- Si–O bond scission in Si(CH3)(OH)2-OSiH3, a molecular model of low-k organosilicate glass, via acidic hydrolysis with H3O⁺ in water, 6 further explicit waters, etchant at 1 mol/L, associative path: PBE0-D3(BJ)/SMD//B3LYP-D4 (remark: this method missed its lab check; probably too high, as the hydronium must stay beside the bond) ΔG‡(25 °C, largest rise from reactants or any earlier minimum) 79.1 kJ/mol, log10(k_Eyring/s⁻¹) per bond at 25 °C with 1 mol/L etchant -1.1
- water-induced rupture of the Si–Si bond in the model SiGe cluster SiF3-Si(SiH3)2GeH3 in aqueous medium, 3 further explicit waters, in pure water, associative path: r2SCAN-D4/SMD//B3LYP-D4 (remark: this method missed its lab check) ΔG‡(25 °C, largest rise from reactants or any earlier minimum) 66.0 kJ/mol, base-10 logarithm of the per-bond Eyring rate (s⁻¹) in neat water at 25 °C 1.2
- breaking of the silicon–germanium bond of SiH(OH)2-GeH3, a cluster mimicking SiGe, by the F⁻ anion with the NH4⁺ cation in water, 3 further explicit waters, etchant at 1 mol/L, its parts already together, associative path: LC-ωPBE-D3(BJ)/SMD//B3LYP-D4 (remark: this method missed its lab check; ωB97M-V's barriers for Ge and SiGe are far above those from measured etch rates) ΔG‡(25 °C, largest rise from reactants or any earlier minimum) 52.7 kJ/mol, decadic logarithm of the Eyring–Polanyi rate per bond in s⁻¹ at 25 °C with the pre-formed etchant complex at 1 mol dm⁻³ 3.6
- aqueous Si–N cleavage in a silicon nitride cluster model (ring SiF2NH(SiH2NH)3, site SiF2-NH, etching species OH⁻), 3 further explicit waters, etchant at 1 mol/L, a second alternative to the lowest path found, associative path: ωB97M-V/C-PCM//B3LYP-D4 (remark: this method missed its lab check; ωB97M-V's Si-N barriers are far below those from measured etch rates) ΔG‡(25 °C, largest rise from reactants or any earlier minimum) 64.8 kJ/mol